Simulation summary

- a-SiO₂ slab with 4.1 surface OH per nm², reaction O-[C4H12NSi]* + Hf(NEtMe)4 → O-Hf(NEtMe)3* + [C4H12NSi]NEtMe (Hf(NEtMe)4 = tetrakis(ethylmethylamido)hafnium) at a full inhibitor layer of bis(dimethylamino)dimethylsilane (bound by SiMe2(NMe2)2 + H* → SiC4H12N* + C2H7N; 2.1 per nm²), less one molecule per cell,, supercell area 1.45 nm², p_gas = 10 Pa: transition-state theory on r²SCAN+rVV10 (remark: not checked against measurements; one patch of a glass that a learned potential made; the reference layer relaxed to a lower form; the slab has a lower form; with estimated vibrations) log10(net TOF / s⁻¹) at 150 °C, without competing reactions -17.0, log10(net TOF / s⁻¹) at 250 °C, without competing reactions -14.4, log10(net TOF / s⁻¹) at 350 °C, without competing reactions -12.6
- Ti–La pair (neutral atoms, isolated), lowest-energy state found, with respect to the isolated atoms: scalar-relativistic MP2 (remark: not checked against measurements) pair potential V(r) at r = 0.4 Å 3740.2 eV, pair potential V(r) at r = 0.45 Å 2713.2 eV, pair potential V(r) at r = 0.5 Å 1967.4 eV, pair potential V(r) at r = 0.6 Å 1065.9 eV, pair potential V(r) at r = 0.7 Å 624.0 eV, pair potential V(r) at r = 0.8 Å 390.8 eV
- aqueous species Co(C₃H₄N₂)(H₂O)₅³⁺, octahedral, singlet, ligand bound by 1 ring N, protonated at ring N; ligand, in any protonation state: pyrazole: ωB97M-V/SMD//B3LYP-D4 with no outer waters IAO charge on Co 1.49 e, intrinsic atomic orbital charge on the pyrazole ligand 0.33 e, IAO group charge averaged over the water ligands 0.24 e, highest IAO charge on any H atom 0.461 e
- gas-phase DEA pathway from SiF(OSiH₃) to the fragment anion SiH₃O⁻ and its neutral counterpart SiF: ωB97M-V//ωB97X-D3(BJ) (remark: not checked against measurements) thermodynamic threshold energy at 0 K 2.55 eV
- substitutional chlorine impurity (Cl_O) in amorphous InGaZnO₄ prepared by melt quenching at 270 K/ps, charge -1, as a chloride ion, with two electrons trapped near it, with Cl bonded to In at 2.44 Å, Zn at 2.46 Å, Zn at 2.77 Å: r2SCAN (remark: a learned potential made the glass; in a larger cell the conduction band may take its electrons) wavenumber of the highest harmonic normal mode of the defect in a frozen host 312 cm^-1, net atomic charge of that Cl from Bader analysis -0.65 e
- clean Mo(110), reaction C4H4N* + H2 → pyrrole + H* at a full inhibitor layer of pyrrole (bound by pyrrole → C4H4N* + ½ H2; 4.6 per nm²), supercell area 1.54 nm², p_gas = 10 Pa: transition-state theory on rev-vdW-DF2//r²SCAN+rVV10 (remark: r2SCAN+rVV10 missed its lab check on layers' densities and losses; a higher saddle may lie on the way; the loss may only thin the layer) log10(net TOF / s⁻¹) at 150 °C, without competing reactions -4.7, log10(net TOF / s⁻¹) at 250 °C, without competing reactions -3.2, log10(net TOF / s⁻¹) at 350 °C, without competing reactions -2.2, log10(net TOF / s⁻¹) at 450 °C, without competing reactions -1.5
- amorphous In-Ga-Zn oxide (In:Ga:Zn = 1:2:1), H atom (neighbours Zn at 1.70 Å (which has 4 O); nearest O at 2.33 and 2.47 Å) with the most spin in its sphere at interstitial H (charge 0; as H on metal; nearest metals Zn at 1.7 Å, Ga at 2.5 Å, Ga at 2.8 Å, Ga at 2.9 Å and In at 2.9 Å): r2SCAN (remark: a learned potential made the glass; this form is never the stable one in HSE06) site-projected s spin magnetisation (PAW sphere) 0.262 electrons
- fluorinated (010)-oriented beta-phase Ga₂O₃, fluorine areal density 11.6×10¹⁴ cm⁻², reaction Ga(C2H5)* + 2 F* → Ga vacancy + GaF2(C2H5)(g) at a top Ga atom (originally bonded to 3 F and 2 O), surface area of 1.37 nm² per cell: ωB97M-V//r²SCAN+rVV10 (remark: not checked against measurements; the surface is metastable, as it has a lower form) E_des of the etch product 4.44 eV
- amorphous In-Ga-Zn oxide (In:Ga:Zn = 1:1:2), O atom (bonded to 2 Ga and 1 Zn; 3.12 Å from the defect) (the lower in coupling of 2 such) at an O vacancy (charge +2; the missing O was bonded to 1 In and 2 Ga; nearest metals In at 2.2 Å, Ga at 3.0 Å, Ga at 3.0 Å, Zn at 3.1 Å and Ga at 3.4 Å): LAK on r²SCAN geometries (remark: such values missed their lab check; a learned potential made the glass) nuclear quadrupole coupling constant C_Q of ¹⁷O -3.59 MHz
- clean 2×1 reconstruction of Si(001), using a four-dimer slab cell, neutral Sb atom on Si's site, A = 1.18 nm² per surface cell: HSE06-D3(BJ)//r²SCAN+rVV10 (remark: r2SCAN+rVV10 missed its lab check) energy change on moving the atom from the ninth to the sixth layer -0.24 eV
- the reaction Me-amd* + O* → CH3NC(CH3)NCH2* + OH* on Ni(111), Me-amd: N,N'-dimethylacetamidinate: r²SCAN+rVV10//rev-vdW-DF2 (remark: not checked against measurements) reaction energy at infinite separation of the adsorbed species -0.07 eV
- formation of the [WO₂F₂(OH)(H₂O)]⁻ anion by H⁺ release from aqueous [WO₂F₂(H₂O)₂]: PBE0-D3(BJ)/SMD//B3LYP-D4 with 12 explicit outer waters (remark: the same calculation in ωB97M-V/SMD missed its lab check; the method's mean absolute error on like measurements is 2.2 log units) pKa (25 °C) 1.8